Calculated properties

At the r2SCAN level, amorphous As42Ge18Te40 (remark: a learned potential made the glass) shows an ε$_s$ of 19.1.
According to r²SCAN with HSE06's shift, Si-Y-O-N glass (cation ratio Si:Y = 72:28, N/(N+O) = 0.52) (remark: a learned potential made the glass) has a calculated band gap energy by the Tauc method of 4.65 eV and an optical constant n at 633 nm of 1.935.
According to r²SCAN+rVV10, Ge–Sb–Te glass (48 at.% Ge, 20 at.% Sb and 32 at.% Te) (remark: a learned potential made the glass) has a mass density ρ$_m$ of 5.646 g/cm3, an E-modulus of 39.4 GPa, an average CN of 3.21, a mean nearest-neighbour bond distance of 2.667 angstrom and a per-atom formation energy of 0.0976 eV per atom.
According to r2SCAN, Ge–As–Sb–Te glass (47 at.% Ge, 14 at.% As, 8 at.% Sb and 31 at.% Te) (remark: a learned potential made the glass) has an ε$_s$ of 29.0.